Simulation summary

Crystal; Case; Functional; Remark; Charge state stable for all Fermi levels in the Si band gap [e]
regular Si atom (as a self-trapping site) near the interface of SiO2 on Si(001); within a-SiO2, 4.0 Å beyond interface 2, first shell of 4 O; TASK; "one site in one model; shallow levels aren't counted"; 0.00
O vacancy near the interface of ZrO2 on SiO2 on Si(001); 1.0 Å deep in a-ZrO2, measured from interface 3, the 2nd SiO2/ZrO2 interface, coordinated by 1 Si and 2 Zr; TASK; "one site in one model; shallow levels aren't counted"; 0.00
substitutional B_Si near the interface of Si3N4 with an Si(001) substrate; at a depth of 3.8 Å in the Si from interface 1; hybrid DFT (HSE06); "one site in one model; shallow levels aren't counted"; -1